Formula; Case; Theory; Remark; Binding energy Eb of the ruthenium 3d5/2 level with respect to the Fermi energy after calibration to one experimental line [eV]; Ru 3d5/2 relative binding energy (substrate line set to zero) [eV]; Initial-state Ru 3d5/2 chemical shift referenced to the substrate signal [eV]; Final-state contribution to the Ru 3d5/2 core-level shift relative to the substrate peak [eV]
clean Ru(0001) surface; "surface Ru atom (bonded to 9 Ru, and to 2 C and Mg of the adsorbate; 0.1 Å above the adsorbate-free surface's top heavy atom; one of 2 alike) beside intact adsorbed MgCp2, at a coverage of 0.99/nm²"; r²SCAN ΔSCF on r²SCAN+rVV10 geometries; "its lab check passed, but had no case like this; partly dissociated, with a bond stretched by over 18%"; 279.76; -0.23; -0.19; -0.04